Calculated properties

Within r2SCAN, Bi2SnZn (space group #59) (+2% uniaxial strain along [001]) is found to have an electronic density of states near the Fermi level (within about 0.2 eV) of 0.464 states/eV per atom, an elastic strain energy of 1.473 meV/atom and a σ (uniaxial, tension positive) of 0.672 GPa.